Q: What does r2SCAN give for AlB2-type scandium diboride (No. 191)?
A: The density of states within about 0.2 eV of the Fermi energy is 0.281 states/eV per atom, the average Fermi velocity is 6.307 10⁵ m/s, the free-carrier plasma energy averaged over all directions is 5.569 eV, the Drude ħω_p (ab-plane component) is 5.698 eV, the ħω_p,c is 5.303 eV and the ⟨ρλ⟩ (orientational average) is 10.63 10⁻¹⁶ Ω m².

Task: estimate the r2SCAN result for N2TaV (No. 25) (fixed TaNbN2 cell).
Answer: density of states within about 0.2 eV of the Fermi energy 0.072 states/eV per atom